amorphous In-Ga oxide (In:Ga = 1:2), Ga atom (bonded to 4 O; 2.45 Å from the defect) at interstitial H (charge -1; as a hydroxyl; nearest metals Ga at 2.3 Å, Ga at 2.5 Å, Ga at 2.5 Å, Ga at 2.6 Å and In at 3.0 Å)
functional: HSE06 on r2SCAN geometries
remark: such values missed their lab check; a learned potential made the glass; metals trap two of the electrons, and in HSE06 such forms are almost never as stable as charge +1; includes a lasting rearrangement of the glass; the sign means little, as η is near 1
quadrupole coupling C_Q of ⁷¹Ga: 25.6 MHz

amorphous phase of In-Ga-Zn-O with 3:1:1 cation stoichiometry, Ga atom (bonded to 5 O at 1.85 to 2.23 Å), defect-free, quenched sample 7
functional: r2SCAN
remark: such values missed their lab check; a learned potential made the glass
quadrupole coupling C_Q of ⁷¹Ga: 13.5 MHz
field-gradient asymmetry η: 0.51

amorphous ternary oxide containing gallium and zinc in a mole ratio of 5 to 1, Ga atom (bonded to 5 O; 3.85 Å from the defect) at interstitial H (charge +1; as a hydroxyl; nearest metals Ga at 2.3 Å, Ga at 2.4 Å, Ga at 2.7 Å, Ga at 2.9 Å and Ga at 3.1 Å)
functional: HSE06 on r2SCAN geometries
remark: such values missed their lab check; a learned potential made the glass
quadrupole coupling C_Q of ⁷¹Ga: 21.0 MHz

amorphous phase of In-Ga-Zn-O with 1:3:6 cation stoichiometry, Ga atom (bonded to 4 O at 1.84 to 1.88 Å), defect-free, quenched sample 6
functional: r2SCAN
remark: such values missed their lab check; a learned potential made the glass; the sign means little, as η is near 1
quadrupole coupling C_Q of ⁷¹Ga: 13.9 MHz
field-gradient asymmetry η: 0.95

amorphous Ga-Zn oxide (Ga:Zn = 1:5), Ga atom (bonded to 4 O; 3.03 Å from the defect) at interstitial H (charge -1; as a hydroxyl; nearest metals Zn at 2.5 Å, Zn at 2.5 Å, Zn at 2.6 Å, Zn at 2.6 Å and Zn at 2.9 Å)
functional: HSE06 on r2SCAN geometries
remark: such values missed their lab check; a learned potential made the glass; it may ionize in a larger cell; metals trap two of the electrons, and in HSE06 such forms are almost never as stable as charge +1; includes a lasting rearrangement of the glass
quadrupole coupling C_Q of ⁷¹Ga: -16.8 MHz

reduced-density amorphous InGaZnO4 (ρ = 4.75 g cm⁻³), Ga atom (bonded to 4 O; 3.62 Å from the defect) at an O vacancy (charge +2; the missing O was bonded to 3 In and 1 Ga; nearest metals In at 2.0 Å, In at 2.2 Å, Ga at 2.4 Å, In at 2.8 Å and Zn at 3.6 Å)
functional: HSE06 on r2SCAN geometries
remark: such values missed their lab check; a learned potential made the glass; includes a lasting rearrangement of the glass
quadrupole coupling C_Q of ⁷¹Ga: -22.8 MHz

amorphous ternary oxide containing indium and gallium in a mole ratio of 1 to 5, Ga atom (bonded to 4 O at 1.81 to 1.87 Å) (the higher in coupling of 2 such), defect-free, quenched sample 6
functional: r2SCAN
remark: such values missed their lab check; a learned potential made the glass
quadrupole coupling C_Q of ⁷¹Ga: -14.5 MHz
field-gradient asymmetry η: 0.57

amorphous In-Ga-Zn oxide (In:Ga:Zn = 1:2:1), Ga atom (neighbours O at 1.78, 1.85, 1.86 and 2.10 Å; nearest metal Zn at 2.91 Å; 2.61 Å from the defect) at an O vacancy (charge +2; the missing O was bonded to 1 In, 1 Ga and 1 Zn; nearest metals In at 2.1 Å, Zn at 2.3 Å, Ga at 2.6 Å, Ga at 3.7 Å and Ga at 3.9 Å)
functional: r2SCAN
remark: such values missed their lab check; a learned potential made the glass; the sign means little, as η is near 1
quadrupole coupling C_Q of ⁷¹Ga: 36.6 MHz
field-gradient asymmetry η: 0.96